[BEEF-vdW] lithium aluminum selenide (LiAlSe2) in R-3m, no. 166: mean electron effective mass = 0.42 m_e
[DD-r2SCANH] ZnCa2H3O3F3 in Cm, no. 8: calculated band gap = 8.97 eV
[MS1] InAl5As6 in P-31m, no. 162: volume = 19.0 Å³/atom
[PET-OMat-S (machine-learned potential)] NbVAu2 in P4/mmm: shear modulus (Hill average) = 59.70 GPa, Young's modulus (Hill average) = 159.0 GPa, elastic constant C11 = 199.7 GPa, elastic constant C12 = 124.2 GPa, elastic constant C13 = 134.4 GPa, elastic constant C33 = 238.3 GPa
[MACE-MPA-0 (machine-learned potential)] RuCrVTa in P4mm, no. 99 (remark: without LO-TO splitting): highest zone-center phonon frequency = 282 cm-1
[DFT-r2SCAN] SrBaAs2 in P-6m2, no. 187: mean electron effective mass = 0.21 m_e
[DFT-r2SCAN] HfCdN2 in I-42d, no. 122, on the lattice of ZnHfN2: lowest optical phonon at the zone centre (negative if imaginary) = 70.25 cm⁻¹, mean electronic relative permittivity = 6.300, long-wavelength refractive index (mean over directions) = 2.510, birefringence (extraordinary less ordinary index) = 0.082
[BEEF-vdW] AlInSc4 in P-6m2, no. 187: lowest optical phonon at the zone centre (negative if imaginary) = 71.57 cm⁻¹
[DFT-HSE06] chromium tetrafluoride (CrF4) in P2_1/c, no. 14: calculated band gap = 2.70 eV
[TASK] CuGaSeTe in Cc: hole mass (harmonic mean over directions) = 0.260 m_e
[DFT-PBEsol] Zn3Te2O in Cmc2_1, no. 36 (remark: doubtful): mean electronic relative permittivity = 9.061, mean lattice thermal conductivity at 300 K = 5.465 W/(m K), mean lattice thermal conductivity at 300 K with a single isotope of each element = 5.623 W/(m K), long-wavelength refractive index (mean over directions) = 3.010
[DFT-PBEsol] SnGe in Pmna, -1% uniaxial strain along [010]: density of states within about 0.2 eV of the Fermi level = 0.106 states/eV per atom, energy relative to the unstrained cell = 0.750 meV/atom, uniaxial stress, positive in tension = -0.757 GPa